HSE06 ΔSCF predicts that a Si atom (bonded to 3 O at 1.61 to 1.64 Å and 1 Si at 2.41 Å; 1.2 Å from the defect's centre; 3.3 Å into the amorphous SiO2 from the interface) at an O vacancy (charge 0; 2.7 Å into the amorphous SiO2 from the interface) in a stack of SiO2 on Si0.75Ge0.25(001) strained to Si (remark: atoms' shifts narrowly missed their lab check; one small model of the interface; the alloy is an ordered stand-in; the frozen core made Si's shifts 12% too large in test molecules) has a core-level Si 2p binding-energy shift (relative to the same atom without the defect) of -0.72 eV.

HSE06 ΔSCF gives a Si atom (bonded to 4 O at 1.57 to 1.74 Å; 2.4 Å from the defect's centre; 2.1 Å into the amorphous SiO2 from the interface) at interstitial H (charge +1; 3.0 Å into the amorphous SiO2 from the interface) in a stack of (110)Si/SiO2 structure (remark: atoms' shifts narrowly missed their lab check; one small model of the interface; the frozen core made Si's shifts 12% too large in test molecules; includes this model's interface dipole) a core-level Si 2p binding-energy shift (relative to the mean line inside the Si without the defect) of 4.84 eV.

r2SCAN ΔSCF on HSE06 geometries predicts that a Si atom (bonded to 3 O at 1.60 to 1.85 Å and 1 C at 1.82 Å; 2.7 Å from the defect's centre; 0.6 Å into the amorphous SiO2 from the interface) at an O vacancy (charge +1; spin moment 1 μB; 0.6 Å into the amorphous SiO2 from the interface) in a stack of 4H-SiC(11-20)/SiO2 interface structure (remark: atoms' shifts narrowly missed their lab check; one small model of the interface; the mean of any spin-split line; the frozen core made Si's shifts 12% too large in test molecules) has a core-level Si 2p binding-energy shift (relative to the same atom without the defect) of 1.32 eV.

HSE06 ΔSCF gives a Si atom (bonded to 3 O at 1.56 to 1.63 Å and 1 N at 1.78 Å; 4.2 Å from the defect's centre; 1.0 Å into the amorphous SiO2 from the interface at the N face (000-1) of GaN) at interstitial H (charge -1; 3.7 Å into the amorphous SiO2 from the interface at the N face (000-1) of GaN) in a stack of SiO2 on the polar faces of GaN (remark: atoms' shifts narrowly missed their lab check; one small model of the interface; the frozen core made Si's shifts 12% too large in test molecules) a core-level Si 2p binding-energy shift (relative to the mean line inside the amorphous SiO2 without the defect) of -1.31 eV.

HSE06 ΔSCF on r2SCAN geometries gives a v_N center in sinoite (disilicon dinitride oxide) (charge -1, atom: Si with 1 O at 1.65 Å, 2 N at 1.75 to 1.81 Å and 1 Si at 2.46 Å, 1.8 Å from the defect) (remark: such values missed their lab check; the frozen core may make Si's shifts 10 to 20% too large) a core-level Si 2p binding-energy shift (relative to the perfect crystal) of -2.08 eV.

PBEsol ΔSCF on r2SCAN geometries gives the Sb_Si-S_Si complex in Si (silicon) (charge +1, atom: Si with 1 S at 2.29 Å and 3 Si at 2.34 to 2.37 Å, 2.3 Å from the defect) (remark: such values missed their lab check; one k-point can split like atoms by about 0.3 eV; the frozen core may make Si's shifts 10 to 20% too large) a core-level Si 2p binding-energy shift (relative to the perfect crystal) of 1.02 eV.

r2SCAN ΔSCF on HSE06 geometries predicts that a Si atom (bonded to 4 N at 1.70 to 1.78 Å; 3.1 Å from the defect's centre; 1.6 Å into the amorphous Si3N4 from the interface) at interstitial H (charge +1; 1.5 Å into the amorphous Si3N4 from the interface) in a stack of (001)Si/Si3N4 structure (remark: atoms' shifts narrowly missed their lab check; one small model of the interface; the frozen core made Si's shifts 12% too large in test molecules; includes this model's interface dipole) has a core-level Si 2p binding-energy shift (relative to the mean line inside the Si without the defect) of 2.86 eV.

r2SCAN ΔSCF predicts that the H_i-C_N complex in beta-silicon nitride (charge 0, on the N site with 3 Si at 1.73 to 1.74 Å, atom: Si with 3 N at 1.73 to 1.74 Å and 1 C at 1.82 Å, 1.8 Å from the defect) (remark: such values missed their lab check; the frozen core may make Si's shifts 10 to 20% too large) has a core-level Si 2p binding-energy shift (relative to the perfect crystal) of -0.45 eV, an initial-state part of the Si 2p shift (relative to the perfect crystal) of -0.36 eV and a final-state (screening) part of the Si 2p shift (relative to the perfect crystal) of -0.09 eV.